Simulation summary

| formula | symmetry | system | method | remark | result | experimental value |
|---|---|---|---|---|---|---|
| VMnO3 | R32 | - | DFT-PBEsol | - | maximum spin magnetic moment on a single atom 4.008 μB | - |
| CrB-type SrSi | Cmcm | (001) surface, 10.1 Å film | DFT-PBEsol | - | electron work function 2.4 eV | - |
| shcherbinaite (V2O5) | - | (010) surface, d_slab = 5.8 Å | DFT (LDA) | - | electron affinity χ 5.5 eV | V2O5 (Pmmn): electron affinity 6.46 eV |
| Sr4ZrTiMn2O12 | I4/mmm | - | DFT (LDA) | not the ground state; doubtful: the cell and its end members may not have kept one structure | energy of mixing ΔE_mix (reference states: Sr2TiMnO6 and Sr2ZrMnO6, both in space group P4/mmm) -4.567 meV per atom | - |
| W4Ag | I4/mmm | (110) surface, 4.6 Å film | DFT-PBEsol | - | density of electronic states g(E) within roughly 0.2 eV on either side of the Fermi level 0.971 states/eV per atom | - |
| MoGeSi (100) | Pnma | d_slab = 12.4 Å | DFT-PBEsol | - | mean nearest-neighbour (NN) spacing 2.521 Å; slab thickness between the outermost nuclei 11.28 Å; shortest interatomic distance 2.470 Å | - |
| 3R-GaSe | - | - | r²SCAN+D3(BJ) | - | cell parameter a 3.754 Å; c lattice constant 24.07 Å; density ρ 5.042 g/cm3; mean nearest-neighbour (NN) spacing 2.443 Å; average interlayer distance d 8.025 Å | a = 3.747, c = 23.91 Å (γ); GaSe (hexagonal (lamellar)): density 5.01 g/cm³ |
| BiSbBr6 | - | sheet | DFT-PBEsol | - | electron affinity χ 4.2 eV | - |
| WMo3Se8 | Pmm2 | Ta substituting for Mo (site 1 of 3), 1 in 6 | DFT (r2SCAN) | doubtful: it includes the strain energy of another functional's geometry | substitution energy -0.4 eV | - |
| TiSSe | - | Fe-on-Ti substitution (FeTi) in a sheet, Fe doping level: 14.3% | DFT-PBEsol | - | computed maximum bandgap in the neighbourhood of the Fermi energy 0.323 eV; computed HOMO-LUMO energy gap ΔEHL 0.323 eV | - |
| CoCu2 | Fm-3m | - | DFT-PBEsol | - | volume per atom 13 Å^3/atom | - |
| Hf3S5Se | R3 | sheet, 1 layer | DFT (LDA) | - | electron affinity χ 5.4 eV | - |